Calculated properties

formula	symmetry	case	theory	remark	result
Y + Tl system (two neutral atoms in free space)	-	lowest-lying state found, measured from the free-atom dissociation limit	scalar-relativistic CCSD(T)	not checked against measurements; lacks spin-orbit coupling, which matters here	pair potential V(r) at r = 1.1 Å 180.9 eV; pair potential V(r) at r = 1.2 Å 120.6 eV; pair potential V(r) at r = 1.3 Å 81.94 eV; pair potential V(r) at r = 1.4 Å 56.41 eV; pair potential V(r) at r = 1.5 Å 39.08 eV; pair potential V(r) at r = 1.6 Å 27.17 eV
gaseous MoCl4(PMe3)2⁻	-	quartet, anion of: tetrachlorobis(trimethylphosphine)molybdenum	ωB97X-D3(BJ)	-	shortest distance from the central molybdenum atom to a ligand chlorine atom 2.424 Å; longest center-to-ligand Mo–Cl distance 2.437 Å; center–ligand internuclear distance R(Mo–P) 2.497 Å; minimum Cl-Mo-Cl angle 90 °; max. bond angle Cl-Mo-Cl 178 °; smallest Cl–Mo–P bond angle 85 °
N on O's site in amorphous Ga-Zn oxide (Ga:Zn = 1:5)	-	at an O site originally bonded to Zn at 1.82 Å, Zn at 2.05 Å, Zn at 2.12 Å, Zn at 2.18 Å	r²SCAN	a learned potential made the glass; not checked against measurements, and a related check on crystals missed; a single hole may be bound too weakly; one site in one model; the holes would rather be in the valence band	trap depth E_c − E_t (+1/0) 1.41 eV; trap level E_t − E_v (+1/0) -0.11 eV
adlayer of MoCp on Mo/N-terminated β-Mo2N(001)	-	periodic surface cell of 1.08 square nanometres	r2SCAN+rVV10//rev-vdW-DF2	not checked against measurements; a forced packing, past saturation	mean formation energy per adsorbate at 5.6 per nm², against Mo(s), CH₄(g) and H₂(g) 6.54 eV
ruthenium (10-10) surface, bare before adsorption, with 4.4 × 10¹⁴ O atoms/cm² adsorbed	-	reaction 1/2 O2(g) → O(surface), in-plane supercell area: 0.92 nm2	r2SCAN+rVV10	this method missed its lab check; r2SCAN+rVV10's magnetism here may be an artefact	mean energy of reaction for building up this coverage from zero -2.98 eV; mean energy of reaction for raising the coverage from 2.2 per nm² to this value -3.03 eV
α-Si₃N₄	-	Cr_{Si} defect, Wyckoff 6c, CN = 4 (N), d_avg = 1.74 Å	DD-RSH-CAM	-	nearest-neighbour Cr–N distance, charge state +1 1.78 Å; Cr dopant offset from the lattice site at q = +1 0.25 Å; nearest-neighbour Cr–N distance, charge state 0 1.78 Å; Cr dopant offset from the lattice site at q = 0 0.16 Å; nearest-neighbour Cr–N distance, charge state -1 1.87 Å; Cr dopant offset from the lattice site at q = -1 0.21 Å
amorphous phase of In-Ga-Zn-O with 4:1:1 cation stoichiometry	-	In atom (bonded to 5 O; 3.98 Å from the defect) (the higher in shift of 2 such) at an O vacancy (charge 0; the missing O was bonded to 2 In and 1 Ga; nearest metals In at 1.6 Å, In at 1.8 Å, Ga at 2.8 Å, In at 3.2 Å and In at 3.9 Å)	r²SCAN	not checked against measurements; a learned potential made the glass; includes a lasting rearrangement of the glass; with the core hole its sign may differ	initial-state In 1s core-level binding energy shift relative to the In average in the defect-free film 0.45 eV; initial-state In 1s core-level binding energy shift relative to the same atom in the defect-free structure 0.15 eV
amorphous SiO₂ surface model (OH coverage = 4.1 nm⁻²)	-	loss peak (mostly the antisymmetric C-H stretch of CH3 bonded to Si) in the infrared difference spectrum (after less before, reacting groups only, field normal to the surface, 20 cm-1 line width) of the step O-H* + O-SiMe2(NMe2)* → (O)2SiMe2* + HNMe2 (earlier: SiMe2(NMe2)2 binds at O-H and loses NMe2 as HNMe2), slab model with a cell area of 1.5 nm²	r2SCAN+rVV10	not checked against measurements; one small patch, and a learned potential made the glass; the product may have lower forms	infrared (IR) absorption intensity lost per simulation cell, as for one line of the same height 11 km/mol
Co(MeCp)2 adsorbed on hydroxylated α-Al2O3(0001), with 15.3 bridging OH per nm²	-	molecular adsorption, coverage 0.73 nm⁻²	r2SCAN+rVV10	-	adsorbate charge state from Bader charge analysis (net charge, electron gain negative) 0.00 e; ΔE_vac on adsorption 0.05 eV; magnitude of the net Hirshfeld spin moment on the adsorbate 1.01 μ_B
Ga + Rb system (two neutral atoms in free space)	-	for the lowest-energy unrestricted determinant found	scalar-relativistic r2SCAN	-	S² expectation value at an internuclear distance of 2 Å 2.01; S² expectation value at an internuclear distance of 2.2 Å 2.01; S² expectation value at an internuclear distance of 2.4 Å 2.01; S² expectation value at an internuclear distance of 2.6 Å 2.01; S² expectation value at an internuclear distance of 2.8 Å 2.01
Os	P6₃/mmc, No. 194	unsupported (0001) film with a thickness of 4.97 nm, made, 23 ML, T = 300 K, I ∥ [1-100]	PBEsol + non-self-consistent spin-orbit coupling on rescaled r2SCAN geometries	not checked against measurements	ballistic conductance per width G/W at -0.2 eV relative to the Fermi level 71.7 G₀/nm; ballistic conductance per width G/W at -0.1 eV relative to the Fermi level 72.3 G₀/nm; ballistic conductance per width G/W at +0.1 eV relative to the Fermi level 73.5 G₀/nm; ballistic conductance per width G/W at +0.2 eV relative to the Fermi level 74.3 G₀/nm
[Ru(C₃H₄N₂)(H₂O)₅]³⁺(aq)	-	octahedral, doublet, ligand bound by 1 ring N, protonated at ring N; ligand, in any protonation state: imidazole	B3LYP-D4/C-PCM with no outer waters	-	O-H bond distance (most positive H) 0.975 Å; zero-point energy correction 534.5 kJ mol⁻¹; ruthenium coordination number (CN) 6